Computed values

Calculations on a Zn atom (bonded to 4 O; 3.23 Å from the defect) at interstitial H (charge -1; as a hydroxyl; nearest metals Zn at 2.4 Å, Ga at 2.6 Å, In at 2.6 Å, In at 2.7 Å and Ga at 2.9 Å) in amorphous InGaZnO$_4$ with a low mass density of 5.24 g cm⁻³ with LAK on r²SCAN geometries (remark: such values missed their lab check; a learned potential made the glass; metals trap two of the electrons, and in HSE06 such forms are almost never as stable as charge +1) yield a quadrupole coupling C_Q of ⁶⁷Zn of -13.1 MHz.